First-principles data

Q: What does r2SCAN+rVV10 give for Cu (111) deposited on La2SiO5 (100) (X1 oxyorthosilicate type) (remark: this method failed a lab check: a work of adhesion's change between two substrates)?
A: The interfacial work of separation is 0.910 J/m2, the adhesion energy W_ad (capped at twice the metal's surface energy) is 0.907 J/m2 and the contact angle (CA) is 121 degrees.

Task: estimate the r2SCAN+rVV10 result for the tetragonal FePt (101)/cubic PtSn2 (111) interface.
Answer: interfacial work of separation 2.06 J/m2, smallest cross-interface atomic separation 2.66 Å and contact potential across the interface 0.453 eV

Task: estimate the r2SCAN+rVV10 result for R-3m B6O(01-12) on Pmc21 AlGaN2(100) [wurtzite (11-20)].
Answer: interfacial work of separation 3.73 J/m2, smallest cross-interface atomic separation 1.52 Å and interfacial dipole 0.913 eV

Q: What does r2SCAN+rVV10 give for the orthorhombic Mg2SiO4 (010)/apatite Ca5P3O12F (10-11) interface?
A: The interfacial work of separation is 1.36 J/m2, the smallest cross-interface atomic separation is 1.96 Å and the interfacial dipole is 0.569 eV.